Task: estimate the HSE result for a neutral missing Mo atom (V_Mo) (site 1 of 4) in monoclinic Mo4SSe2Te5 (space group Cm) (24-atom cell).
Answer: computed largest spacing between adjacent energy levels near the Fermi level 0.201 eV and computed HOMO-LUMO gap 0.201 eV

Task: estimate the r²SCAN result for the (101) surface of MgScNi (space group P4/mmm) (9.1 Å film).
Answer: computed band-gap energy 0.00 eV

Task: estimate the GGA-PBEsol result for a (001)-oriented slab of Au3Pd4 (about 10 Å thick ({110} on the underlying cubic axes), with Pt for the outermost Pd).
Answer: electronic DOS in a window of about ±0.2 eV centered on the Fermi energy 1.258 states/eV per atom

Q: What does HSEsol give for a (11-20)-oriented hexagonal Ca2GeSiZn2 surface (space group P-6m2) (6.3 Å film)?
A: The E_vac − EF is 4.19 eV.